{"formula": "AlCdHgCuTe4", "sg": "I-4", "xc": "r²SCAN+rVV10", "bulk modulus [GPa]": 50}